Computed values

| Compound | Case | Method | Remark | lg(k/s⁻¹) for the reaction starting from the adsorbed state, 250 °C |
|---|---|---|---|---|
| a-SiO2 with a surface OH coverage of 4.1 per nm² | reaction Mo(cht)(CO)3 → Mo(cht)(CO)2* + CO (Mo(cht)(CO)3 = tricarbonyl(cycloheptatriene)molybdenum) at a full inhibitor layer of butylphosphonic acid (bound by BuPO3H2 + OH* → PC4H10O3* + H2O; 3.4 per nm²), at a gas pressure of 10 Pa, in a 1.45 nm² simulation cell | transition-state theory on rev-vdW-DF2//r2SCAN+rVV10 | not checked against measurements; from a constrained structure, not a true saddle; one patch of a glass that a learned potential made; the slab has a lower form; with estimated vibrations | -26.3 |
| a-HfO2 with a surface OH coverage of 6.7 per nm² | reaction O-H* + benzaldehyde → O-(benzaldehyde·H)*, at a gas pressure of 10 Pa, in a 1.19 nm² simulation cell | transition-state theory on ωB97M-V//r2SCAN+rVV10 | r2SCAN+rVV10 missed its lab check on sticking probabilities; one patch of a glass that a learned potential made; with estimated vibrations | -0.2 |